{"compound": "NaBeB3O6", "space_group": "#20", "method": "DFT-HSE06", "calculated least direct gap [eV]": 6.54}
{"compound": "Zr11N15", "space_group": "#12", "system": "H at an interstitial site", "method": "DFT-r2SCAN", "binding energy of one added H atom [eV]": 2.06, "volume that one added H atom takes up [Å³]": 1.9, "change of the cell's net moment with one H atom added [μB]": 0.00}
{"compound": "LaYI2Cl4", "space_group": "Amm2", "method": "an estimate of Ce³⁺'s light (r2SCAN+U ΔSCF and a learned potential's force constants)", "estimated Stokes shift of Ce³⁺ [eV]": 0.27, "estimated width of each of Ce³⁺'s two emission bands at 300 K [meV]": 199}
{"compound": "Al2BiAs", "space_group": "I-42d", "method": "r2SCAN+rVV10", "density [g/cm³]": 5.23, "energy above competing phases [meV/atom]": 44, "cohesive energy [eV/atom]": 3.53}
{"compound": "BaHgZn3Te5", "space_group": "#198", "method": "r2SCAN+rVV10", "density [g/cm³]": 6.26, "energy above competing phases [meV/atom]": 65, "cohesive energy [eV/atom]": 2.77}
{"compound": "BaSr3Te2Se2", "space_group": "#166", "system": "substitutional Rb impurity at the Sr site", "method": "r2SCAN, against HSE06's band edges", "defect's acceptor level, above the valence-band top [eV]": 0.28, "defect's deepest level, from the nearer band edge [eV]": 0.28, "peak energy of the acceptor's emission [eV]": 1.88, "defect's classical barrier to capture [eV]": 2.47}
{"compound": "Ba3W2O9", "space_group": "#167", "method": "DFT-r2SCAN", "bulk modulus [GPa]": 76}
{"compound": "K2CuGaAs2", "space_group": "#72", "method": "DFT-HSE06", "calculated least direct gap [eV]": 1.55}
{"compound": "LiBi3SiO7", "space_group": "#173", "system": "substitutional N impurity at the O site", "method": "the study of a defect (r2SCAN, against HSE06's band edges, with one trapped carrier's self-interaction removed)", "peak energy of the acceptor's emission [eV]": 2.50}
{"compound": "LaMn3Ti4O12", "space_group": "Im-3", "system": "neutral O vacancy", "method": "DFT-r2SCAN", "change of the net moment by a vacancy [μB]": 2.45}
{"compound": "AlTe", "space_group": "#12", "method": "DD-RSH-CAM with spin-orbit coupling", "calculated excess of the least direct gap over the band gap by DD-RSH-CAM [eV]": 0.49}
{"compound": "MgPt3", "space_group": "#166", "method": "r2SCAN+rVV10", "net magnetic moment [μB/atom]": 0.00}